Calculated properties

Y$_3$ReB$_7$ (yttrium rhenium boride) (Cmcm), r2SCAN-relaxed structure, a < c < b
functional: r²SCAN with spin–orbit coupling + Boltzmann transport with a constant mean free path
remark: the same calculation in r2SCAN missed its lab check; the mean Hall coefficient's sign depends on the scattering that is assumed
ordinary weak-field Hall coefficient at 295 K (negative if electron-like) (field along a): -10.0 ×10⁻¹⁰ m³/C
ordinary weak-field Hall coefficient at 295 K (negative if electron-like) (field along b): 5.16 ×10⁻¹⁰ m³/C
ordinary weak-field Hall coefficient at 295 K (negative if electron-like) (field along c): 8.82 ×10⁻¹⁰ m³/C
ordinary weak-field Hall coefficient at 295 K (negative if electron-like) (averaged over directions): 1.32 ×10⁻¹⁰ m³/C

the reaction Ru(C2H5)Cp(CO)2* → Ru(C2H5)Cp(CO)* + CO* on Ru(0001) precovered with 1.9 (Cp) per nm², 1.59 nm² cell
functional: r²SCAN+rVV10//rev-vdW-DF2
remark: the same calculation in rev-vdW-DF2 missed its lab check on clean surfaces' barriers
activation barrier from the adsorbed reactant: 0.17 eV
energy of the transition state relative to the gas-phase reactant: -3.14 eV
energy of the transition state less that on the clean surface, both relative to the gas: 0.03 eV

reaction Rh(SiH$_3$)(CO)$_2$(g) + e⁻ → Rh(SiH$_3$)(CO)⁻(g) + CO⁺(g) + e⁻
functional: CCSD(T)//ωB97X-D3(BJ)
remark: not checked against measurements
thermochemical threshold energy at 0 K: 14.12 eV

a-SiO$_2$ with a surface OH coverage of 4.1 per nm², reaction OH* + Hacac → acac* + H2O (Hacac = acetylacetone (enol)), surface cell area 1.45 nm²
functional: r²SCAN+rVV10
remark: this method missed its lab check on barriers; a higher saddle may lie on the way; one patch of a glass that a learned potential made; the slab has a lower form
activation barrier (from the adsorbed state): 1.35 eV
transition-state energy (relative to the separated reactants): 0.20 eV

gaseous AlH3(NMe3), name: trihydrido(trimethylamine)aluminium
functional: ωB97M-V without VV10//ωB97X-D3(BJ)
dipole moment: 5.27 D

monoclinic HfO$_2$, hydrogen–zirconium complex (H$_{i}$–Zr$_{Hf}$), net magnetization 0 μB (q = +1), 1 μB (q = 0)
functional: HISS
remark: one charge is never the lowest (negative U); such values missed their lab check
relaxation energy (charge +1, from the geometry of charge 0): 1.03 eV
Huang Rhys factor (charge +1, from the geometry of charge 0): 20
effective phonon energy (charge +1, along the +1/0 configuration coordinate): 45 meV
relaxation energy (charge 0, from the geometry of charge +1): 0.88 eV
Huang Rhys factor (charge 0, from the geometry of charge +1): 18
effective phonon energy (charge 0, along the +1/0 configuration coordinate): 42 meV

amorphous In-Ga-Zn oxide (In:Ga:Zn = 3:1:2), O atom (bonded to 3 In and 1 Zn; 3.33 Å from the defect) at an O vacancy (charge 0; the missing O was bonded to 3 In and 1 Zn; nearest metals Zn at 1.6 Å, In at 1.9 Å, In at 2.5 Å, In at 2.9 Å and In at 3.1 Å)
functional: LAK on r²SCAN geometries
remark: such values missed their lab check; a learned potential made the glass; it may ionize in a larger cell; the sign means little, as η is near 1
quadrupole coupling C_Q of ¹⁷O: -2.98 MHz

hexagonal GaN, potassium incorporated on the gallium sublattice (K$_{Ga}$), energetically preferred configuration in each charge state
functional: DD-r²SCAN
remark: not checked against measurements
transition level above valence band (-1/-2): 1.94 eV
pressure coefficient of the transition level's height above the valence band (-1/-2): 4 meV/GPa
pressure coefficient of the transition level's depth below the conduction band (-1/-2): 33 meV/GPa

zinc-blende GaSb (F-43m), F on Sb's site, neutral, F relaxed off the site, like an interstitial beside a vacancy, 1e20 defects/cm³
functional: HSE06 (partly with r²SCAN force constants) + T-matrix and Boltzmann transport
remark: the same calculation in r2SCAN missed its lab check; from a small supercell, whose images affect the defect strongly
reduction of the lattice thermal conductivity at 300 K: 67 %
added thermal resistivity at 300 K: 49 m K/kW

hydrogen-terminated germanium (111) with one Ge-H bond per top-layer atom, etch step (*Ge)SiH2F + H2O(g) → *GeH + SiH2F(OH)(g) (H2O breaking the last Si-Ge back bond), cell area 1.25 nm²
functional: r²SCAN+rVV10
Si-O distance at the transition state (a bond that the reaction forms): 1.79 Å
Ge-H distance at the transition state (a bond that the reaction forms): 2.21 Å
O-H distance at the transition state (a bond that the reaction breaks): 1.02 Å
Si-Ge distance at the transition state (a bond that the reaction breaks): 3.07 Å

bare α-Al2O3(0001), F atom (bonded to Al of the surface; 2.2 Å above the adsorbate-free surface's top heavy atom) of reacted WF6 (split into F4W (on Al and O) and 2 × F (on Al)), coverage 0.73 per nm²
functional: r²SCAN+rVV10
remark: other products may be lower
bond length F-Al (to the surface): 1.65 Å

aqueous conversion of [Zn(C4H4O6)(H2O)5] (octahedral, singlet, ligand bound by 1 carboxyl O, protonated at alcohol O ×2) to [Zn(C4H4O6)(H2O)3] (octahedral, singlet, ligand bound by 1 alcohol OH and 2 carboxyl O, protonated at alcohol O and coordinated alcohol O), balanced by liquid water; ligand, in any protonation state: L-tartrate
functional: LC-ωPBE-D3(BJ)/SMD//B3LYP-D4 with no outer waters
remark: not checked against measurements
standard Gibbs energy change at 25 °C: -15.6 kJ/mol

amorphous In-Ga-Zn oxide (In:Ga:Zn = 4:2:3), In atom (bonded to 5 O; 3.87 Å from the defect) at an O vacancy (charge 0; the missing O was bonded to 4 In; nearest metals In at 2.2 Å, In at 2.2 Å, In at 2.4 Å, In at 2.4 Å and In at 3.1 Å)
functional: HSE06 on r²SCAN geometries
remark: such values missed their lab check, which had only other elements; a learned potential made the glass
quadrupole coupling C_Q of ¹¹⁵In: 270 MHz

B3 AlP, germanium incorporated on the phosphorus sublattice (Ge$_{P}$), in the q = -1 charge state
functional: r²SCAN + T-matrix
remark: not checked against measurements; the defect's scattering is probably a little low; a weak resonance can come from the cell's size
resonant phonon-scattering frequency: 3.0 THz

bare Pt(111), reaction Ru(chd)(CO)3 → C9H7O3Ru* + H* (by C-H scission; Ru(chd)(CO)3 = tricarbonyl(1,3-cyclohexadiene)ruthenium), 1.07 nm² cell, gas at 10 Pa
functional: transition-state theory on rev-vdW-DF2//r²SCAN+rVV10
remark: this method missed its lab check on sticking probabilities; assumes that the H is carried off; its electronic state is in doubt; other bonds change too; the adsorbed molecule has a nearly broken bond; with estimated vibrations
log10 of the net rate per site in s⁻¹, ignoring competing reactions (150 °C): 4.2
log10 of the net rate per site in s⁻¹, ignoring competing reactions (250 °C): 4.2
log10 of the net rate per site in s⁻¹, ignoring competing reactions (350 °C): 4.1
log10 of the net rate per site in s⁻¹, ignoring competing reactions (450 °C): 4.1

gas-phase reaction Zn(C2H5)(acac) → Zn(acac) + C2H5, acac: acetylacetonate
functional: CCSD(T)//PBE0-D3(BJ)
remark: not checked against measurements
reaction enthalpy at 298 K: 295.1 kJ/mol

cleavage of adsorbed cyclo[CH(SiH$_3$)CHCHCHCH] into adsorbed cyclopentadienyl and adsorbed SiH$_3$ on the mixed Co/Si-terminated CoSi(100) surface
functional: optB88-vdW//rev-vdW-DF2
remark: the same calculation in rev-vdW-DF2 missed its lab check; it probably has a faster way to split
activation barrier from the adsorbed reactant: 0.73 eV
energy of the transition state relative to the gas-phase reactant: -1.28 eV

BaPd$_2$As$_2$ (barium palladium arsenide) (I4/mmm), relaxed using the r2SCAN functional
functional: PBEsol + Boltzmann transport with a constant mean free path
remark: the same calculation in r2SCAN missed its lab check; so anisotropic that a polycrystal's value can lie far from the mean
apparent carrier density from the size of the mean Hall coefficient at 295 K: 20.6 ×10²² cm⁻³
Hall mobility at 295 K per nm of mean free path: 0.160 cm²/(V s)

B2 NiAl (Pm-3m), vacancy of Al
functional: PBEsol
remark: not checked against measurements
relaxation volume: -5.8 Å³
slope of the formation energy with tensile biaxial strain in the (001) plane: 43 meV/%
slope of the formation energy with tensile strain under uniaxial stress along [100]: 13 meV/%

amorphous gallium zinc oxide with an atomic Ga:Zn ratio of 1:2, O atom (bonded to 1 Ga and 3 Zn; 2.83 Å from the defect) at an O vacancy holding one H (charge -1; as H on metal; the missing O was bonded to 1 Ga and 3 Zn; nearest metals Zn at 1.5 Å, Zn at 1.6 Å, Zn at 1.8 Å, Zn at 2.0 Å and Zn at 3.3 Å)
functional: LAK on r²SCAN geometries
remark: such values missed their lab check; a learned potential made the glass; metals trap two of the electrons, and in HSE06 such forms are almost never as stable as charge +1
quadrupole coupling C_Q of ¹⁷O: -1.48 MHz

reaction SiCl$_3$(NH$_3$)(g) + e⁻ → SiCl$_2$(NH$_3$)⁺(g) + Cl(g) + 2e⁻
functional: CCSD(T)//ωB97X-D3(BJ)
remark: not checked against measurements
thermochemical threshold energy at 0 K: 9.99 eV

the reaction Ti(NH3)Cl3* → Ti(HCl)(NH2)Cl2* on N/Ti-terminated TiN(100)
functional: rev-vdW-DF2
remark: this method missed its lab check; further bonds break past the saddle
activation barrier from the adsorbed reactant: 1.80 eV

Σ51 (117)[1-10] symmetric tilt grain boundary in CsCl-type RhAl
functional: PBEsol
remark: not checked against measurements
work of separation: 3.91 J/m²

the second transition state in the aqueous cleavage of the Si-O bond of Si(OH)3-OSi(OH)3 (a cluster model of SiO2) by H2PO4⁻, 3 further explicit waters, etchant at 1 mol/L, associative path; at this point: Si-O breaks and H transfer
functional: ωB97M-V/SMD//B3LYP-D4
Si-O Wiberg bond order (bond to the leaving group): 0.39
intrinsic atomic orbital charge on the central Si: 1.89 e
intrinsic atomic orbital charge on the leaving O: -0.92 e